DFT results

MFM capacitor at V = 0 (film: Pca21 Hf₀.₅Zr₀.₅O₂ (001), both electrodes: TiB₂ (0001) with Ti termination), 8 cation layers thick, ordered alloy, AlB₂-type TiB₂ strained to match the film, abrupt interfaces, single domain, polarization relative to cubic fluorite; r2SCAN+rVV10 (remark: not checked against measurements); strain normal to the interface at the film's mid-thickness, taking bulk with the same in-plane lattice as zero: 0.2 %; average out-of-plane polar cation–anion displacement in the bulk: 0.29 angstrom
ferroelectric t-KNbO₃(001) (P4mm) between (001)-oriented gold plates with no voltage across them, 17 cation planes thick, ending in KO, fcc Au strained to fit the film, abrupt single-domain model; r2SCAN+rVV10 (remark: not checked against measurements); strain normal to the interface at the film's mid-thickness, taking bulk with the same in-plane lattice as zero: -0.6 %; average out-of-plane polar cation–anion displacement in the bulk: 0.14 angstrom
(001)-oriented ferroelectric KNbO₃ film (P4mm) sandwiched between short-circuited TiC(001) electrodes, 16 cation planes thick, ending in NbO2 below and KO above, rock-salt TiC strained to fit the film, abrupt single-domain model, polarized toward the top interface; r2SCAN+rVV10 (remark: not checked against measurements; the electrode is strained by up to 8.1%); strain normal to the interface at the film's mid-thickness, taking bulk with the same in-plane lattice as zero: -0.9 %
P4mm PbTiO₃(001) slab between two RuO₂-terminated SrRuO₃(001) electrodes held at the same potential, 17 cation planes thick, ending in PbO, cubic perovskite SrRuO3 strained to fit the film, abrupt single-domain model, with Sr in place of all the outermost cations at its top interface, polarized toward the top interface; r2SCAN+rVV10 (remark: not checked against measurements); strain normal to the interface at the film's mid-thickness, taking bulk with the same in-plane lattice as zero: -3.7 %; average out-of-plane polar cation–anion displacement in the bulk: 0.41 angstrom